Relaxed structures from a DFT study of Sc at the coincidence interface of Cu(111) with N-terminated TiN(111)

They can include metastable forms and reference structures, such as a clean host or a free molecule. Learned potentials proposed many of the starting structures, and made any amorphous part.

A periodic cell (Cu83N36ScTi27), relaxed in r2SCAN with the first 30 atoms held:
147
Lattice="7.5849 4.3791 0 -7.5849 4.3791 0 0 0 22.9093" pbc="T T T"
Ti -0.851 1.461 18.439
Ti -3.37 2.925 18.439
Ti 1.687 2.925 18.439
Ti -5.907 4.39 18.439
Ti -0.851 4.391 18.439
Ti 4.206 4.391 18.439
Ti -3.379 5.839 18.439
Ti 1.677 5.84 18.439
Ti -0.841 7.304 18.439
N -5.062 2.926 19.383
N -0.005 2.925 19.383
N 5.052 2.926 19.383
N -0.005 0.006 19.515
N -2.533 1.466 19.525
N 2.523 1.466 19.525
N -2.533 4.385 19.515
N 2.523 4.385 19.515
N -0.005 5.845 19.525
Cu -1.255 0.756 21.129
Cu -2.557 2.927 21.129
Cu 2.499 2.927 21.129
Cu -6.315 5.093 21.129
Cu -3.784 5.135 21.129
Cu -1.259 5.093 21.129
Cu 1.273 5.135 21.129
Cu 3.798 5.093 21.129
Cu -0.029 7.306 21.129
Cu -5.062 2.926 21.278
Cu -0.005 2.925 21.278
Cu 5.052 2.926 21.278
Cu -1.368 2.19 0.299
Cu 1.179 2.18 0.314
Cu 3.688 2.194 0.297
Cu -5.142 4.393 0.308
Cu -2.619 4.382 0.262
Cu -0.085 4.393 0.307
Cu 2.438 4.38 0.261
Cu 4.971 4.394 0.308
Cu 7.493 4.381 0.262
Cu -1.348 6.558 0.314
Cu 1.162 6.572 0.3
Cu 3.707 6.561 0.315
Cu -0.178 1.453 2.35
Cu -1.444 3.651 2.344
Cu 3.612 3.654 2.348
Cu -2.71 5.837 2.346
Cu 1.084 8.031 2.348
Cu 2.353 1.46 2.363
Cu 6.148 3.649 2.352
Cu -3.966 3.652 2.353
Cu 1.091 3.65 2.35
Cu -0.174 5.837 2.364
Cu 2.352 5.832 2.351
Cu 4.88 5.838 2.367
Cu 1.007 0.727 4.41
Cu -2.789 2.918 4.405
Cu -0.259 2.915 4.399
Cu 2.269 2.918 4.401
Cu 4.794 2.921 4.405
Cu -4.053 5.108 4.408
Cu -1.529 5.11 4.396
Cu 1.008 5.102 4.407
Cu 3.536 5.106 4.418
Cu 6.064 5.104 4.407
Cu -0.259 7.294 4.404
Cu 2.271 7.292 4.401
Cu -2.877 4.379 6.449
Cu -0.35 4.381 6.44
Cu -1.61 2.183 6.451
Cu 0.926 2.188 6.459
Cu 3.439 2.189 6.457
Cu -5.391 4.364 6.46
Cu 2.191 4.367 6.459
Cu 4.726 4.379 6.478
Cu 7.252 4.37 6.453
Cu -1.615 6.571 6.456
Cu 0.92 6.552 6.452
Cu 3.453 6.563 6.473
Cu 2.082 1.436 8.531
Cu -0.42 1.455 8.487
Cu -4.192 3.633 8.546
Cu -1.71 3.648 8.482
Cu 3.374 3.634 8.531
Cu 0.829 3.66 8.508
Cu 5.938 3.654 8.543
Cu -2.987 5.839 8.499
Cu -0.471 5.847 8.512
Cu 2.098 5.805 8.506
Cu 0.854 7.979 8.497
Cu 4.628 5.847 8.554
Cu 0.66 0.587 10.493
Cu -0.593 2.906 10.453
Cu 4.646 2.902 10.493
Cu -1.828 5.066 10.524
Cu 3.288 5.111 10.55
Cu 0.674 5.197 10.501
Cu 2.079 7.276 10.5
Cu -4.316 5.073 10.555
Cu 5.78 5.106 10.559
Cu -0.498 7.261 10.746
Cu -3.03 2.896 10.772
Sc 1.905 2.905 10.987
N -2.479 1.458 12.292
N 0.122 2.915 12.284
N -7.537 4.388 12.3
N -2.479 4.379 12.287
N 2.595 4.368 12.301
N -4.987 5.846 12.31
N 0.053 5.833 12.296
N -5.002 2.921 12.355
N -2.496 7.299 12.367
Ti -1.608 2.921 13.318
Ti 5.947 4.385 13.327
Ti -1.637 5.836 13.315
Ti 0.895 7.302 13.308
Ti 0.89 1.434 13.399
Ti -4.164 4.384 13.37
Ti 0.888 4.404 13.393
Ti 3.419 5.835 13.365
Ti 3.456 2.921 13.464
N -0.808 1.465 14.658
N -3.32 2.921 14.655
N 1.72 2.922 14.677
N -5.86 4.375 14.669
N -0.807 4.379 14.655
N 4.256 4.394 14.679
N -3.327 5.829 14.678
N 1.725 5.846 14.668
N -0.804 7.3 14.663
Ti -2.494 1.457 15.881
Ti -5.037 2.923 15.887
Ti 0.04 2.922 15.897
Ti -7.556 4.382 15.888
Ti -2.492 4.388 15.88
Ti 2.55 4.376 15.911
Ti -5.035 5.849 15.912
Ti 0.029 5.842 15.886
Ti -2.499 7.302 15.9
N 0.856 1.461 17.124
N -1.672 2.924 17.113
N 3.388 2.924 17.127
N -4.193 4.38 17.116
N 0.856 4.387 17.123
N 5.918 4.386 17.122
N -1.667 5.841 17.121
N 3.391 5.847 17.117
N 0.858 7.302 17.119

A periodic cell (Cu83N36ScTi27), relaxed in r2SCAN with the first 30 atoms held:
147
Lattice="7.5849 4.3791 0 -7.5849 4.3791 0 0 0 22.9093" pbc="T T T"
Ti -0.851 1.461 18.439
Ti -3.37 2.925 18.439
Ti 1.687 2.925 18.439
Ti -5.907 4.39 18.439
Ti -0.851 4.391 18.439
Ti 4.206 4.391 18.439
Ti -3.379 5.839 18.439
Ti 1.677 5.84 18.439
Ti -0.841 7.304 18.439
N -5.062 2.926 19.383
N -0.005 2.925 19.383
N 5.052 2.926 19.383
N -0.005 0.006 19.515
N -2.533 1.466 19.525
N 2.523 1.466 19.525
N -2.533 4.385 19.515
N 2.523 4.385 19.515
N -0.005 5.845 19.525
Cu -1.255 0.756 21.129
Cu -2.557 2.927 21.129
Cu 2.499 2.927 21.129
Cu -6.315 5.093 21.129
Cu -3.784 5.135 21.129
Cu -1.259 5.093 21.129
Cu 1.273 5.135 21.129
Cu 3.798 5.093 21.129
Cu -0.029 7.306 21.129
Cu -5.062 2.926 21.278
Cu -0.005 2.925 21.278
Cu 5.052 2.926 21.278
Cu -1.274 2.188 0.307
Cu 1.273 2.177 0.306
Cu 3.783 2.188 0.309
Cu -5.047 4.389 0.31
Cu -2.526 4.377 0.264
Cu 0.01 4.388 0.307
Cu 2.533 4.378 0.264
Cu 5.066 4.389 0.31
Cu -1.255 6.556 0.308
Cu 1.254 6.567 0.309
Cu 3.802 6.556 0.308
Cu 0.004 8.755 0.263
Cu 0.012 1.446 2.349
Cu 1.282 3.643 2.349
Cu -2.513 1.454 2.363
Cu -6.31 3.643 2.356
Cu -3.777 3.643 2.356
Cu -1.255 3.645 2.35
Cu 3.804 3.645 2.355
Cu -5.046 5.832 2.364
Cu -2.518 5.827 2.356
Cu 0.013 5.828 2.363
Cu 2.541 5.828 2.355
Cu -1.247 8.02 2.354
Cu -1.24 0.715 4.41
Cu -2.505 2.908 4.41
Cu 0.023 2.905 4.401
Cu 2.551 2.908 4.41
Cu -6.3 5.094 4.41
Cu -3.78 5.101 4.41
Cu -1.244 5.094 4.41
Cu 1.289 5.094 4.41
Cu 3.826 5.102 4.405
Cu -2.506 7.285 4.419
Cu 0.022 7.272 4.406
Cu 2.55 7.284 4.422
Cu -2.522 4.373 6.439
Cu 2.588 4.375 6.434
Cu 0.031 8.706 6.433
Cu -3.748 2.174 6.48
Cu -1.236 2.17 6.459
Cu 1.297 2.166 6.458
Cu -5.035 4.368 6.485
Cu 0.032 4.361 6.459
Cu 5.099 4.366 6.482
Cu -1.233 6.533 6.48
Cu 1.291 6.536 6.484
Cu -3.774 6.555 6.485
Cu 0.036 1.37 8.453
Cu -3.758 3.638 8.527
Cu 1.364 3.65 8.454
Cu -1.272 3.657 8.469
Cu 3.847 3.653 8.532
Cu -2.519 5.811 8.528
Cu 2.591 5.814 8.525
Cu -1.206 7.969 8.522
Cu 1.292 7.99 8.534
Cu -2.456 1.448 8.592
Cu -5.046 5.827 8.601
Cu 0.045 5.775 8.594
Cu -2.48 7.268 10.488
Cu 2.574 7.268 10.486
Cu -2.534 2.898 10.638
Sc 0.066 2.876 10.557
Cu 2.678 2.903 10.632
Cu 6.352 4.978 10.611
Cu -3.766 5.066 10.635
Cu -1.275 5.143 10.629
Cu 1.371 5.112 10.63
Cu 3.862 5.112 10.644
Cu 0.065 7.228 10.636
Cu -6.251 5.01 10.662
N -0.012 0.023 12.25
N 2.509 4.374 12.248
N -2.522 1.478 12.257
N 2.508 1.482 12.255
N -2.526 4.385 12.251
N -0.005 5.84 12.26
N -5.065 2.93 12.379
N 5.047 2.93 12.384
N -0.008 2.93 12.49
Ti -4.219 4.396 13.339
Ti 5.89 4.391 13.345
Ti 3.364 5.845 13.335
Ti -1.693 5.85 13.34
Ti 0.83 7.312 13.344
Ti 0.852 1.44 13.388
Ti -1.729 2.93 13.379
Ti 3.364 2.929 13.357
Ti 0.852 4.423 13.378
N -0.853 1.467 14.675
N -3.382 2.929 14.661
N 1.681 2.93 14.677
N -5.904 4.387 14.662
N -0.852 4.392 14.674
N 4.203 4.394 14.657
N -3.381 5.844 14.659
N 1.679 5.851 14.662
N -0.846 7.309 14.659
Ti -0.011 0.007 15.893
Ti 2.525 1.469 15.894
Ti -5.064 2.93 15.883
Ti -0.007 2.929 15.904
Ti 5.049 2.929 15.881
Ti -2.537 4.395 15.89
Ti 2.526 4.387 15.892
Ti 5.048 5.841 15.89
Ti -0.012 5.851 15.892
N 0.838 1.465 17.119
N -1.696 2.928 17.118
N 3.364 2.928 17.119
N -4.219 4.388 17.12
N 0.838 4.391 17.119
N 5.893 4.389 17.119
N -1.691 5.846 17.119
N 3.366 5.846 17.119
N 0.835 7.306 17.119

A periodic cell (Cu83N36ScTi27), relaxed in r2SCAN with the first 30 atoms held:
147
Lattice="7.5849 4.3791 0 -7.5849 4.3791 0 0 0 22.9093" pbc="T T T"
Ti -0.851 1.461 18.439
Ti -3.37 2.925 18.439
Ti 1.687 2.925 18.439
Ti -5.907 4.39 18.439
Ti -0.851 4.391 18.439
Ti 4.206 4.391 18.439
Ti -3.379 5.839 18.439
Ti 1.677 5.84 18.439
Ti -0.841 7.304 18.439
N -5.062 2.926 19.383
N -0.005 2.925 19.383
N 5.052 2.926 19.383
N -0.005 0.006 19.515
N -2.533 1.466 19.525
N 2.523 1.466 19.525
N -2.533 4.385 19.515
N 2.523 4.385 19.515
N -0.005 5.845 19.525
Cu -1.255 0.756 21.129
Cu -2.557 2.927 21.129
Cu 2.499 2.927 21.129
Cu -6.315 5.093 21.129
Cu -3.784 5.135 21.129
Cu -1.259 5.093 21.129
Cu 1.273 5.135 21.129
Cu 3.798 5.093 21.129
Cu -0.029 7.306 21.129
Cu -5.062 2.926 21.278
Cu -0.005 2.925 21.278
Cu 5.052 2.926 21.278
Cu -0.003 0.007 0.26
Cu -1.283 2.196 0.308
Cu 1.263 2.185 0.306
Cu 3.776 2.196 0.306
Cu -5.055 4.394 0.306
Cu -2.536 4.386 0.26
Cu 0.001 4.396 0.308
Cu 2.523 4.382 0.26
Cu 5.058 4.397 0.308
Cu -1.263 6.564 0.308
Cu 1.246 6.574 0.308
Cu 3.793 6.563 0.308
Cu -0.009 1.464 2.35
Cu -6.327 3.656 2.35
Cu -3.794 3.654 2.349
Cu -1.282 3.665 2.344
Cu 1.26 3.658 2.35
Cu 3.788 3.659 2.35
Cu 6.33 3.663 2.344
Cu 2.521 5.829 2.344
Cu -2.534 1.466 2.372
Cu 2.523 1.466 2.352
Cu -2.533 5.844 2.351
Cu -0.006 5.845 2.372
Cu -1.26 0.744 4.42
Cu 1.26 0.738 4.392
Cu -2.54 2.931 4.42
Cu -0.03 2.943 4.383
Cu 2.526 2.927 4.392
Cu 5.08 2.943 4.383
Cu -3.796 5.117 4.393
Cu -1.276 5.122 4.421
Cu 1.26 5.108 4.42
Cu 3.789 5.108 4.421
Cu 0.006 7.311 4.42
Cu 2.526 7.276 4.383
Cu 1.216 2.223 6.404
Cu 3.835 2.225 6.406
Cu -5.06 4.337 6.404
Cu 0.019 0.021 6.481
Cu -1.288 2.211 6.479
Cu -2.555 4.401 6.481
Cu -0.022 4.398 6.478
Cu 2.525 4.361 6.481
Cu 5.075 4.399 6.478
Cu -1.248 6.589 6.477
Cu 1.261 6.554 6.478
Cu 3.787 6.555 6.479
Cu -0.082 1.454 8.547
Sc 2.523 1.468 8.543
Cu -3.746 3.599 8.547
Cu -1.269 3.665 8.547
Cu 1.239 3.721 8.544
Cu 3.816 3.731 8.548
Cu 6.323 3.655 8.549
Cu -2.466 5.835 8.546
Cu 2.518 5.843 8.548
Cu 1.215 7.985 8.544
Cu -2.533 1.469 8.584
Cu -0.004 5.846 8.584
Cu 0.025 2.909 10.497
Cu 5.021 2.908 10.498
Cu -5.063 2.962 10.497
Cu -2.488 2.916 10.649
Cu 1.246 5.118 10.649
Cu 6.28 5.082 10.649
Cu 3.773 5.162 10.649
Cu -0.002 7.293 10.649
Cu 1.218 0.734 10.715
Cu 2.539 2.96 10.718
Cu -3.78 5.084 10.719
Cu -1.263 5.125 10.65
N -0.01 0.005 12.276
N -2.53 1.465 12.272
N 2.526 1.465 12.272
N -2.526 4.379 12.276
N 2.529 4.393 12.276
N -0.002 5.845 12.267
N -5.056 2.927 12.398
N -0.002 2.923 12.399
N 5.052 2.926 12.399
Ti -1.693 2.926 13.344
Ti 0.842 4.389 13.339
Ti 5.9 4.391 13.345
Ti -1.687 5.844 13.339
Ti 3.371 5.842 13.344
Ti 0.839 7.306 13.339
Ti 0.841 1.463 13.365
Ti 3.365 2.928 13.366
Ti -4.212 4.389 13.367
N -0.848 1.465 14.669
N -3.371 2.924 14.669
N 1.683 2.927 14.668
N -5.903 4.384 14.668
N -0.846 4.388 14.666
N 4.211 4.388 14.669
N -3.373 5.844 14.668
N 1.68 5.843 14.666
N -0.843 7.304 14.667
Ti -0.002 0.006 15.894
Ti -2.532 1.465 15.892
Ti 2.525 1.466 15.898
Ti -5.062 2.928 15.894
Ti 0 2.925 15.894
Ti 5.052 2.922 15.894
Ti -2.532 4.387 15.894
Ti 2.523 4.384 15.894
Ti -0.003 5.845 15.894
N 0.839 1.464 17.121
N -1.691 2.925 17.119
N 3.365 2.926 17.121
N -4.216 4.386 17.122
N 0.839 4.388 17.12
N 5.896 4.388 17.119
N -1.687 5.844 17.121
N 3.369 5.844 17.119
N 0.837 7.303 17.12

A slab (Cu84N36ScTi27), relaxed in r2SCAN with the first 30 atoms held:
148
Lattice="7.5849 4.3791 0 -7.5849 4.3791 0 0 0 34.14" pbc="T T F"
Ti -0.851 1.46 12.562
Ti -3.37 2.925 12.562
Ti 1.687 2.925 12.562
Ti -5.908 4.39 12.562
Ti -0.851 4.39 12.562
Ti 4.206 4.39 12.562
Ti -3.38 5.839 12.562
Ti 1.677 5.839 12.562
Ti -0.842 7.304 12.562
N -5.062 2.925 13.506
N -0.005 2.925 13.506
N 5.052 2.925 13.506
N -0.005 0.006 13.638
N -2.534 1.465 13.649
N 2.523 1.465 13.649
N -2.534 4.385 13.638
N 2.523 4.385 13.638
N -0.005 5.844 13.649
Cu -1.256 0.756 15.253
Cu -2.558 2.927 15.253
Cu 2.499 2.927 15.253
Cu -6.316 5.093 15.253
Cu -3.784 5.134 15.253
Cu -1.259 5.093 15.253
Cu 1.273 5.135 15.253
Cu 3.798 5.093 15.253
Cu -0.029 7.306 15.253
Cu -5.062 2.925 15.401
Cu -0.005 2.925 15.401
Cu 5.052 2.925 15.401
Sc 1.682 2.925 5.23
N 2.477 1.546 6.428
N 0.089 2.925 6.428
N 2.477 4.303 6.427
N 0.01 0.03 6.519
N -2.536 1.471 6.463
N -5.055 2.925 6.464
N 5.023 2.925 6.519
N -2.536 4.379 6.463
N 0.01 5.819 6.519
Ti -1.696 2.924 7.302
Ti -4.215 4.379 7.303
Ti 5.894 4.386 7.333
Ti -1.691 5.842 7.333
Ti 3.37 5.849 7.303
Ti 0.841 7.304 7.334
Ti 0.805 1.407 7.516
Ti 3.434 2.924 7.517
Ti 0.805 4.442 7.515
N -0.855 1.476 8.793
N -3.374 2.925 8.758
N -5.891 4.386 8.794
N -0.855 4.373 8.793
N 4.202 4.398 8.793
N -3.383 5.831 8.793
N 1.694 5.843 8.793
N -0.847 7.304 8.818
N 1.682 2.925 8.857
Ti 2.522 1.467 10.038
Ti -0.001 2.924 10.037
Ti -2.527 4.394 9.982
Ti 2.522 4.381 10.037
Ti 5.058 5.834 9.982
Ti -0.011 5.857 10.021
Ti -2.518 7.303 10.02
Ti 2.513 7.303 9.984
Ti -0.012 8.75 10.02
N 0.836 1.461 11.245
N -1.696 2.924 11.23
N 3.37 2.924 11.244
N -4.215 4.378 11.23
N 0.836 4.387 11.245
N 5.892 4.388 11.243
N -1.693 5.839 11.243
N 3.371 5.85 11.23
N 0.844 7.303 11.242
Cu -0.005 0.006 17.307
Cu -2.533 4.385 17.307
Cu 2.523 4.385 17.307
Cu -1.282 2.196 17.353
Cu 1.265 2.185 17.353
Cu 3.775 2.196 17.353
Cu -5.054 4.396 17.353
Cu 0.002 4.396 17.353
Cu 5.059 4.396 17.353
Cu -1.263 6.564 17.353
Cu 1.247 6.575 17.353
Cu 3.793 6.564 17.353
Cu -2.533 1.466 19.422
Cu -0.007 1.461 19.408
Cu 2.523 1.466 19.423
Cu -6.329 3.659 19.407
Cu -3.793 3.657 19.407
Cu -1.272 3.659 19.407
Cu 1.264 3.657 19.408
Cu 3.784 3.659 19.407
Cu 6.321 3.657 19.407
Cu -2.535 5.84 19.408
Cu -0.005 5.846 19.422
Cu 2.522 5.84 19.408
Cu -1.267 0.737 21.479
Cu 1.26 0.737 21.479
Cu -5.06 2.927 21.47
Cu -2.531 2.928 21.479
Cu -0.003 2.927 21.47
Cu 2.525 2.928 21.479
Cu 5.053 2.927 21.47
Cu -3.795 5.116 21.479
Cu -1.269 5.116 21.479
Cu 1.261 5.116 21.479
Cu 3.788 5.116 21.48
Cu -0.003 7.307 21.479
Cu -0.004 0.007 23.543
Cu -3.796 2.197 23.542
Cu -1.267 2.197 23.542
Cu 1.26 2.197 23.542
Cu 3.79 2.198 23.542
Cu -5.06 4.386 23.542
Cu -2.532 4.386 23.543
Cu -0.003 4.386 23.542
Cu 2.525 4.386 23.543
Cu 5.053 4.386 23.542
Cu -1.268 6.576 23.542
Cu 1.262 6.577 23.542
Cu -2.529 1.469 25.601
Cu -0.001 1.469 25.602
Cu 2.528 1.469 25.601
Cu -6.321 3.658 25.602
Cu -3.793 3.658 25.602
Cu -1.265 3.658 25.602
Cu 1.263 3.658 25.602
Cu 3.792 3.658 25.602
Cu 6.32 3.658 25.602
Cu -2.529 5.848 25.602
Cu -0.001 5.848 25.601
Cu 2.528 5.848 25.602
Cu -1.267 0.738 27.643
Cu 1.262 0.738 27.643
Cu -5.059 2.928 27.643
Cu -2.531 2.928 27.643
Cu -0.002 2.928 27.643
Cu 2.526 2.928 27.643
Cu 5.054 2.928 27.643
Cu -3.795 5.117 27.643
Cu -1.266 5.117 27.643
Cu 1.262 5.117 27.643
Cu 3.79 5.117 27.643
Cu -0.002 7.307 27.643

A slab (Cu83N36ScTi27), relaxed in r2SCAN with the first 30 atoms held:
147
Lattice="7.5849 4.3791 0 -7.5849 4.3791 0 0 0 34.14" pbc="T T F"
Ti -0.851 1.46 12.562
Ti -3.37 2.925 12.562
Ti 1.687 2.925 12.562
Ti -5.908 4.39 12.562
Ti -0.851 4.39 12.562
Ti 4.206 4.39 12.562
Ti -3.38 5.839 12.562
Ti 1.677 5.839 12.562
Ti -0.842 7.304 12.562
N -5.062 2.925 13.506
N -0.005 2.925 13.506
N 5.052 2.925 13.506
N -0.005 0.006 13.638
N -2.534 1.465 13.649
N 2.523 1.465 13.649
N -2.534 4.385 13.638
N 2.523 4.385 13.638
N -0.005 5.844 13.649
Cu -1.256 0.756 15.253
Cu -2.558 2.927 15.253
Cu 2.499 2.927 15.253
Cu -6.316 5.093 15.253
Cu -3.784 5.134 15.253
Cu -1.259 5.093 15.253
Cu 1.273 5.135 15.253
Cu 3.798 5.093 15.253
Cu -0.029 7.306 15.253
Cu -5.062 2.925 15.401
Cu -0.005 2.925 15.401
Cu 5.052 2.925 15.401
N -0.005 0.006 6.501
N -2.534 1.465 6.5
N 2.523 1.466 6.501
N -5.062 2.925 6.5
N -0.005 2.925 6.501
N 5.051 2.925 6.501
N -2.534 4.385 6.501
N 2.523 4.385 6.501
N -0.005 5.844 6.501
Ti 0.837 1.466 7.309
Ti -1.691 2.925 7.308
Ti 3.366 2.925 7.308
Ti -4.219 4.385 7.308
Ti 0.838 4.385 7.309
Ti 5.894 4.385 7.308
Ti -1.691 5.845 7.309
Ti 3.366 5.845 7.308
Ti 0.838 7.304 7.308
N -0.848 1.464 8.845
N -3.375 2.925 8.845
N 1.681 2.925 8.845
N -5.905 4.385 8.845
N -0.848 4.385 8.845
N 4.209 4.385 8.845
N -3.376 5.844 8.845
N 1.68 5.844 8.845
N -0.847 7.304 8.845
Ti -0.005 0.004 9.991
Ti -2.533 1.464 9.992
Ti 2.524 1.464 9.991
Ti -5.061 2.924 9.993
Ti -0.005 2.924 9.993
Ti 5.052 2.924 9.993
Ti -2.533 4.384 9.991
Ti 2.524 4.384 9.991
Ti -0.005 5.843 9.991
N 0.838 1.465 11.236
N -1.69 2.924 11.236
N 3.366 2.925 11.236
N -4.219 4.384 11.236
N 0.837 4.384 11.236
N 5.894 4.384 11.236
N -1.69 5.844 11.236
N 3.366 5.844 11.236
N 0.838 7.304 11.236
Cu -0.006 0.005 17.308
Cu -2.532 4.384 17.308
Cu 2.523 4.384 17.307
Cu -1.283 2.194 17.353
Cu 1.265 2.184 17.354
Cu 3.775 2.195 17.353
Cu -5.054 4.396 17.354
Cu 0.004 4.394 17.354
Cu 5.057 4.394 17.354
Cu -1.263 6.562 17.354
Cu 1.247 6.575 17.353
Cu 3.792 6.564 17.354
Cu -0.007 1.459 19.408
Cu 2.523 1.466 19.425
Cu -6.33 3.659 19.406
Cu -3.793 3.657 19.407
Cu -1.271 3.655 19.406
Cu 1.265 3.654 19.41
Cu 3.782 3.655 19.41
Cu 6.318 3.654 19.407
Cu -2.535 5.839 19.408
Cu -0.004 5.843 19.422
Cu 2.522 5.838 19.408
Cu 5.049 5.842 19.422
Cu -1.269 0.733 21.476
Cu 1.26 0.736 21.482
Cu -5.06 2.926 21.466
Cu -2.532 2.925 21.475
Cu 0 2.924 21.473
Cu 2.525 2.925 21.49
Cu 5.05 2.924 21.474
Cu -3.796 5.116 21.481
Cu -1.267 5.112 21.475
Cu 1.263 5.112 21.481
Cu 3.786 5.111 21.483
Cu -0.004 7.304 21.475
Cu -0.005 0.005 23.536
Cu -1.267 2.194 23.534
Cu -5.062 4.386 23.546
Cu -2.536 4.384 23.536
Cu -0.002 4.38 23.546
Cu 5.048 4.38 23.546
Cu -1.273 6.573 23.534
Cu 1.26 6.57 23.535
Cu 3.785 6.569 23.534
Cu 1.26 2.194 23.555
Cu 3.784 2.194 23.557
Cu 2.522 4.379 23.558
Cu -2.52 1.468 25.591
Cu 0.002 1.467 25.598
Cu 2.525 1.478 25.647
Cu -3.799 3.643 25.591
Cu 1.273 3.647 25.649
Cu 3.778 3.647 25.648
Cu -1.276 3.662 25.592
Cu 6.326 3.662 25.592
Cu -2.537 5.846 25.598
Cu -0.014 5.846 25.59
Cu 2.525 5.837 25.598
Cu 1.264 8.022 25.592
Cu -0.067 2.914 27.639
Cu -6.364 5.063 27.639
Cu -3.759 5.062 27.641
Cu 1.234 5.171 27.641
Cu 3.813 5.17 27.639
Cu -2.471 7.296 27.64
Cu -5.061 2.93 27.66
Cu -2.533 2.923 27.655
Cu -1.263 5.11 27.66
Cu 6.31 5.11 27.661
Cu -0.005 7.302 27.655
Sc 2.523 2.923 28.183

A slab (Cu83N36ScTi27), relaxed in r2SCAN with the first 30 atoms held:
147
Lattice="7.5849 4.3791 0 -7.5849 4.3791 0 0 0 34.14" pbc="T T F"
Ti -0.851 1.46 12.562
Ti -3.37 2.925 12.562
Ti 1.687 2.925 12.562
Ti -5.908 4.39 12.562
Ti -0.851 4.39 12.562
Ti 4.206 4.39 12.562
Ti -3.38 5.839 12.562
Ti 1.677 5.839 12.562
Ti -0.842 7.304 12.562
N -5.062 2.925 13.506
N -0.005 2.925 13.506
N 5.052 2.925 13.506
N -0.005 0.006 13.638
N -2.534 1.465 13.649
N 2.523 1.465 13.649
N -2.534 4.385 13.638
N 2.523 4.385 13.638
N -0.005 5.844 13.649
Cu -1.256 0.756 15.253
Cu -2.558 2.927 15.253
Cu 2.499 2.927 15.253
Cu -6.316 5.093 15.253
Cu -3.784 5.134 15.253
Cu -1.259 5.093 15.253
Cu 1.273 5.135 15.253
Cu 3.798 5.093 15.253
Cu -0.029 7.306 15.253
Cu -5.062 2.925 15.401
Cu -0.005 2.925 15.401
Cu 5.052 2.925 15.401
Sc 1.682 2.925 5.229
N 2.477 1.546 6.427
N 0.089 2.925 6.428
N 2.477 4.304 6.427
N 0.01 0.031 6.519
N -2.536 1.471 6.463
N -5.055 2.925 6.464
N 5.023 2.925 6.519
N -2.536 4.379 6.463
N 0.01 5.819 6.519
Ti -1.696 2.925 7.302
Ti -4.215 4.379 7.303
Ti 5.894 4.387 7.333
Ti -1.691 5.842 7.333
Ti 3.37 5.85 7.303
Ti 0.841 7.304 7.334
Ti 0.805 1.407 7.515
Ti 3.434 2.925 7.516
Ti 0.805 4.443 7.515
N -0.855 1.477 8.792
N -3.375 2.925 8.757
N -5.891 4.386 8.794
N -0.855 4.374 8.793
N 4.201 4.398 8.793
N -3.384 5.831 8.793
N 1.694 5.843 8.793
N -0.847 7.305 8.817
N 1.682 2.925 8.857
Ti 2.522 1.468 10.038
Ti -0.001 2.925 10.037
Ti 5.066 2.925 10.02
Ti -2.528 4.394 9.982
Ti 2.521 4.382 10.037
Ti 5.058 5.834 9.982
Ti -0.012 5.857 10.021
Ti 2.513 7.304 9.983
Ti -0.012 8.75 10.02
N 0.836 1.462 11.245
N -1.697 2.924 11.229
N 3.37 2.924 11.244
N -4.215 4.378 11.23
N 0.836 4.388 11.244
N 5.891 4.389 11.242
N -1.693 5.839 11.242
N 3.37 5.85 11.23
N 0.844 7.303 11.242
Cu -0.005 0.006 17.307
Cu -2.533 4.385 17.306
Cu 2.523 4.386 17.307
Cu -1.282 2.196 17.352
Cu 1.265 2.186 17.354
Cu 3.775 2.197 17.354
Cu -5.055 4.397 17.353
Cu 0.002 4.396 17.353
Cu 5.058 4.396 17.354
Cu -1.263 6.564 17.353
Cu 1.247 6.576 17.352
Cu 3.793 6.565 17.353
Cu -2.535 1.468 19.422
Cu -0.007 1.463 19.408
Cu 2.524 1.469 19.425
Cu -6.329 3.662 19.407
Cu -3.791 3.66 19.407
Cu -1.271 3.66 19.407
Cu 1.265 3.658 19.41
Cu 3.784 3.66 19.41
Cu 6.32 3.658 19.407
Cu -2.534 5.842 19.408
Cu -0.003 5.847 19.422
Cu 2.522 5.842 19.408
Cu -1.269 0.738 21.475
Cu 1.259 0.742 21.481
Cu -5.059 2.933 21.466
Cu -2.53 2.93 21.476
Cu -0.001 2.928 21.472
Cu 2.526 2.93 21.486
Cu 5.053 2.929 21.472
Cu -3.793 5.12 21.481
Cu -1.265 5.117 21.476
Cu 1.264 5.119 21.481
Cu 3.787 5.119 21.481
Cu -0.002 7.31 21.476
Cu -0.005 0.013 23.538
Cu -3.797 2.205 23.537
Cu -1.265 2.198 23.537
Cu -5.058 4.399 23.541
Cu -2.526 4.393 23.539
Cu 0.007 4.387 23.541
Cu 5.049 4.387 23.541
Cu -1.265 6.577 23.537
Cu 1.267 6.584 23.537
Cu 1.266 2.204 23.551
Cu 3.791 2.203 23.552
Cu 2.527 4.389 23.553
Cu -2.528 1.471 25.586
Cu 0.009 1.478 25.598
Cu 2.529 1.497 25.637
Cu -6.319 3.665 25.588
Cu -3.795 3.665 25.588
Cu -1.261 3.663 25.588
Cu 1.285 3.651 25.638
Cu 3.773 3.651 25.636
Cu 6.318 3.664 25.588
Cu 0 5.849 25.587
Cu 2.528 5.843 25.598
Cu -2.537 5.857 25.599
Cu -1.268 0.741 27.634
Cu 1.25 0.723 27.608
Cu -5.058 2.936 27.637
Cu -2.529 2.933 27.642
Cu -0.024 2.931 27.609
Cu -3.781 5.102 27.61
Cu -1.263 5.12 27.637
Cu 1.253 5.144 27.61
Cu 3.802 5.144 27.608
Cu -2.506 7.31 27.608
Cu -0.001 7.312 27.642
